Calculated properties

Within DFT-LDA, Be-alloyed rock-salt MgO containing 4 Be in place of Mg per 16 formula units (one quasi-random cell, (001) film clamped to the lattice of TiN, space group P1, pseudocubic axes a ≤ b) (remark: not checked against measurements; includes local shifts around the defects) is found to have a site-averaged Mg polar displacement δ$_a$ of 0.050 angstrom, an average b-axis polar displacement of magnesium atoms of 0.054 angstrom, an average polar shift of Mg in the c direction of 0.063 angstrom and a point-charge polarization with formal ionic charges of 51.0 μC/cm².
Within DFT (PBEsol), Be-alloyed rock-salt MgO containing 2 Be in place of Mg per 16 formula units (one quasi-random cell, (001) film at 0% biaxial strain, space group Cm, pseudocubic axes a ≤ b) (remark: not checked against measurements; includes local shifts around the defects) is found to have a site-averaged Mg polar displacement δ$_a$ of 0.027 angstrom, an average b-axis polar displacement of magnesium atoms of 0.012 angstrom, an average polar shift of Mg in the c direction of 0.027 angstrom and a point-charge polarization with formal ionic charges of 19.2 μC/cm².
Be-alloyed rock-salt MgO containing 5 Be in place of Mg per 16 formula units (one special quasirandom structure, stress-free, space group P1, pseudo-cubic axes ordered a ≤ b ≤ c) was studied in r2SCAN+rVV10 (remark: not checked against measurements; includes local shifts around the defects), where its site-averaged Mg polar displacement δ$_a$ equals 0.025 angstrom, its average b-axis polar displacement of magnesium atoms equals 0.006 angstrom, its average polar shift of Mg in the c direction equals 0.150 angstrom and its point-charge polarization with formal ionic charges equals 58.6 μC/cm².
Within r2SCAN+rVV10, Sr-alloyed rock-salt MgO containing 4 Sr in place of Mg per 16 formula units (one special quasirandom structure, stress-free, space group P1, pseudo-cubic axes ordered a ≤ b ≤ c) (remark: not checked against measurements; includes local shifts around the defects) is found to have a site-averaged Mg polar displacement δ$_a$ of 0.018 angstrom, an average b-axis polar displacement of magnesium atoms of 0.032 angstrom and an average polar shift of Mg in the c direction of 0.051 angstrom.